With HSE06//r2SCAN+rVV10, we obtain for the removal of one surface atom as GeCl2(g) on Ge(110), with one H on each top Ge atom, after adsorbing 2.9 HCl per nm² (1.36 nm² cell) (remark: not checked against measurements; a rebuilt layer, which a real surface needn't reach; an upper bound) an energy required for removal at the least strongly held site found, any ligands being taken from the surface of 0.65 eV.